ωB97M-V/SMD//B3LYP-D4 gives the aqueous oxidation of the Si-Si bond of SiH2(NH2)-SiH3 (a cluster model of silicon-rich nitride) by peracetic acid (1 M etchant, +3 explicit H2O, multi-step oxidation) (remark: this method missed its lab check) an electronic energy of the intermediate adduct with respect to the isolated reactants of -79.2 kJ mol⁻¹, an electronic energy of the second transition state relative to the separated reactants (2 Si-O bonds form, Si-Si breaks and O-O breaks) of -31.0 kJ/mol and an electronic energy of the product complex relative to the isolated reactants of -622.0 kJ mol⁻¹.